First-principles data

Al on In's site with added H near the interface of amorphous Al2O3 on amorphous In3GaZn2O8, 0.1 Å into the amorphous Al2O3 from interface 1
functional: HSE
remark: one site in one model; a metastable level; its depth differs with its charge; this method missed its lab check
transition level above valence band of amorphous In3GaZn2O8 (+3/+2): 1.09 eV